Calculated properties

Within PBEsol on HSE06 geometries, Ca on Hf's site next to interstitial Li in monoclinic HfO2 [P21/c] (charge 0, spin 1/2, about C1 symmetry, nucleus: O with 2 Hf at 2.07 to 2.12 Å, 1 O at 2.29 Å and 1 Ca at 2.36 Å, with the most spin) (remark: this charge is never the stable one) is found to have a ¹⁷O A_iso of -36.6 MHz, an anisotropic ¹⁷O hyperfine coupling constant b (A∥ = a + 2b) of -68.2 MHz, a ¹⁷O quadrupole coupling constant of -7.24 MHz and a spin-up minus spin-down electron count in the atom's Voronoi cell of 0.450 electrons.
Within HSE06, a gallium substitutional on aluminum paired with a fluorine substitutional on oxygen (Ga_Al–F_O) in θ-Al₂O₃ [C2/m] (charge 0, spin 1/2, on the Al site with 4 O at a mean 1.77 Å and the O site with 3 Al at a mean 1.83 Å, about Cs symmetry, nucleus: O with 3 Al at 1.73 to 1.88 Å, 4.11 Å from the atom with the most spin) (remark: this charge is never the stable one) is found to have a ¹⁷O A_iso of -9.89 MHz, an anisotropic ¹⁷O hyperfine coupling constant b (A∥ = a + 2b) of -0.67 MHz, a ¹⁷O quadrupole coupling constant of 2.66 MHz, an asymmetry of the EFG tensor of 0.21, a spin-up minus spin-down electron count in the atom's Voronoi cell of 0.005 electrons and a spin-up minus spin-down s occupation in the atom's PAW sphere of 0.001 electrons.
Within HSE06, a cadmium substitutional on zirconium (Cd_Zr) in monoclinic O₂Zr [P2₁/c] (charge -1, spin 1/2, about C1 symmetry, nucleus: O with 2 Zr at 1.99 to 2.06 Å and 1 Cd at 2.16 Å, 2.77 Å from the atom with the most spin) (remark: this charge is never the stable one) is found to have a ¹⁷O A_iso of -10.8 MHz, an anisotropic ¹⁷O hyperfine coupling constant b (A∥ = a + 2b) of -6.27 MHz, a ¹⁷O quadrupole coupling constant of -1.46 MHz, an asymmetry of the EFG tensor of 0.50, a spin-up minus spin-down electron count in the atom's Voronoi cell of 0.035 electrons and a spin-up minus spin-down s occupation in the atom's PAW sphere of 0.002 electrons.